Calculated properties

crystal & space group & case & theory & remark & result \\
\hline
monoclinic HfO2 & P21/c & S on O's site next to S on O's site, charge -1, spin 1/2, on the O site with 3 Hf at a mean 2.08 Å and the O site with 3 Hf at a mean 2.08 Å, about C1 symmetry, nucleus: S with 4 Hf at 2.40 to 3.09 Å and 1 O at 2.72 Å, part of the defect, 2.41 Å from the atom with the most spin & PBEsol on HSE06 geometries & the isotropic part lacks core polarization & isotropic ³³S hyperfine coupling a 2.93 MHz; axial ³³S hyperfine coupling b (A∥ = a + 2b) -0.26 MHz \\
gaseous RhH(acac)(SH) & - & acac: acetylacetonate & ωB97M-V//ωB97X-D3(BJ) & - & ground-state spin multiplicity 1 \\
hydroxyl-covered wurtzite-type ZnO(0001) bearing 5.6 bridge-bonded OH groups per square nanometer & - & surface Zn atom (bonded to 5 O, and to Cl of the adsorbate; 0.9 Å below the adsorbate-free surface's top heavy atom) beside intact adsorbed AlCl3, adsorbate coverage of 0.92 per nm² & r2SCAN ΔSCF on r2SCAN+rVV10 geometries & its lab check passed, but had no case like this; the slab has an unscreened polarization field; partly dissociated, with a bond stretched by over 18%; at best metastable, as a reacted form is lower; a bond of the surface opens & final-state (screening) part of the Zn 2p3/2 shift (relative to the substrate's own line) 0.42 eV \\
reaction RuF₅* + Zn* → RuF₄* + ZnF* on Ru(0001) precovered with 15.7 Zn per nm² & - & supercell area of 1.02 nm² & rev-vdW-DF2 & this method missed its lab check on clean surfaces' barriers; an adsorbed state may be short-lived; it may split as it lands; the barrier may be too low, as DFT didn't follow the whole path; no saddle, as the path falls straight to the products & energy of the proposed path's top above the separately adsorbed reactants 0.08 eV \\
4H-SiC & P6₃mc & vanadium-for-Si substitution paired with F in an interstitial position, 4H polytype, charge -2, spin 1, on the hexagonal site of Si, about Cs symmetry, nucleus: C with 3 Si at 1.83 to 1.84 Å and 1 V at 2.03 Å, 2.03 Å from the atom with the most spin & HSE06 hybrid DFT & - & principal ¹³C hyperfine value (smallest in size) -9.52 MHz; principal ¹³C hyperfine value (middle in size) -12.5 MHz; principal ¹³C hyperfine value (largest in size) -12.7 MHz; core-polarization part of the isotropic ¹³C hyperfine coupling 1.28 MHz \\
gallium zinc oxide (amorphous, 1 Ga per 2 Zn) & - & Zn atom (neighbours O at 1.92, 2.01 and 2.02 Å; H at 1.60 Å; nearest metal Zn at 2.80 Å; 1.6 Å from the defect) at interstitial H (charge -1; as H on metal; nearest metals Zn at 1.6 Å, Zn at 1.7 Å, Ga at 2.7 Å, Zn at 3.0 Å and Ga at 3.5 Å) & LAK on r2SCAN geometries & such values missed their lab check; a learned potential made the glass; usually not the lowest form at this charge; includes a lasting rearrangement of the glass & quadrupole coupling C_Q of ⁶⁷Zn -17.8 MHz; field-gradient asymmetry η 0.30 \\
fcc Cu symmetric tilt Σ5 (310)/[001] GB with Cr solute & - & areal solute density 1/0.81 nm⁻² & RPBE & the same calculation in r2SCAN missed its lab check & segregation energy from a substitutional site in bulk Cu (negative if bound) (most stable site) -0.46 eV \\
bare zinc-blende ZnS(110) & - & O atom (bonded to Mo, and to Zn of the surface; one of 2 alike) of intact adsorbed MoO2Cl2, adsorbate coverage of 0.82 per nm² & HSE06 ΔSCF on r2SCAN+rVV10 geometries & not checked against measurements; less sure, as electrons probably drifted into a level that the hole pulls down & core-level O 1s binding-energy shift (relative to O bonded to Mo in gaseous MoO2Cl2) -1.57 eV \\